Computed values

Ti4O4TeS3 (space group I4mm), on the lattice of Zr4O4TeS3; rev-vdW-DF2; median optical excitation energy: 1.956 eV
PbHgSe₂ (space group Pmc2₁, No. 26); HSE06+BSE; median optical excitation energy: 3.694 eV
SrN₆ (space group P2₁/m, No. 11); LAK; median optical excitation energy: 6.304 eV
CsCaSbCl₆ (space group P312, No. 149); revTPSS; median optical excitation energy: 7.478 eV
magnesium telluride (space group P4₂/mnm, No. 136), under uniaxial strain of +1% in the [100] direction; r2SCAN; median optical excitation energy: 5.646 eV; total energy per atom referenced to zero strain: -0.009 meV per atom; tension-positive uniaxial stress: 0.098 GPa
AuBSe₂ (space group I-42d, No. 122); MVS; median optical excitation energy: 5.158 eV
zirconium triselenide (space group P2₁/m, No. 11); r²SCAN+D3(BJ); median optical excitation energy: 4.246 eV
PbS (space group Cmcm); HSE06; median optical excitation energy: 3.857 eV